Simulation summary

1. ZrPt3Si4 [Pm], Nb substituting for Zr, under -3% of biaxial strain in the (001) plane (on the ordered crystal's own axes), 1 in 4: PET-MAD-S 1.6 (machine-learned potential) substitution energy 0.0 eV
2. Pb2CSe2 [I-4m2], N substituting for C, 1 in 5: revPBE+D3(BJ) (remark: doubtful: it includes the strain energy of another functional's geometry) substitution energy -1.1 eV
3. ordered In1.5Ga0.5O3 [R3, no. 146], silicon substitutional on gallium (SiGa), on 1 of 4 sublattice sites: SevenNet-0 (machine-learned potential) substitution energy -1.4 eV
4. PdSi [P213, no. 198], arsenic substitutional on silicon (AsSi), on 1 of 16 sublattice sites: r2SCAN substitution energy 0.3 eV
5. SnSi3C2Ge2 [P3m1], Ga substituting for Sn, 1 in 4: PET-MAD-S 1.6 (machine-learned potential) substitution energy -0.7 eV
6. Ta5Si3 [Fmmm, no. 69], antimony substitutional on silicon (SbSi) (9-fold site), on 1 of 12 sublattice sites: PBEsol substitution energy 3.2 eV
7. In2Ga2AlSb5 [C2], Si substituting for Ga (site 2 of 2), 1 in 6: r2SCAN substitution energy 1.6 eV
8. Zn2Al3 [C2/m, no. 12], indium substitutional on zinc (InZn), on 1 of 14 sublattice sites: revPBE (remark: doubtful: it includes the strain energy of another functional's geometry) substitution energy 0.8 eV
9. WGeSi [I4mm], Ga substituting for Ge, 1 in 9: r2SCAN substitution energy -0.3 eV
10. AlCu [R-3m, no. 166], palladium substitutional on copper (PdCu), on 1 of 16 sublattice sites: PBEsol substitution energy -1.3 eV
11. GeSi2N4 [Cc, no. 9], oxygen substitutional on nitrogen (ON) (site 2 of 4), on 1 of 16 sublattice sites: PBE substitution energy 0.5 eV
12. Si3As4 [P31c], Ga substituting for Si (site 2 of 2), 1 in 12: r2SCAN substitution energy -0.5 eV
13. HfNi3 [P63/mmc, no. 194], antimony substitutional on hafnium (SbHf), on 1 of 6 sublattice sites: PET-OMat-S (machine-learned potential) substitution energy 1.7 eV
14. YSc2AlN4 [P2/m, no. 10], strontium substitutional on yttrium (SrY), on 1 of 4 sublattice sites: PBE (remark: doubtful: it includes the strain energy of another functional's geometry) substitution energy 4.6 eV
15. NbNiSi [F-43m, no. 216], iron substitutional on nickel (FeNi), on 1 of 8 sublattice sites: PBE (remark: doubtful: it includes the strain energy of another functional's geometry) substitution energy -1.0 eV
16. NaLaTi2O6 [I-42m, no. 121], calcium substitutional on sodium (CaNa), on 1 of 4 sublattice sites: TPSS (remark: doubtful: it includes the strain energy of another functional's geometry) substitution energy -2.5 eV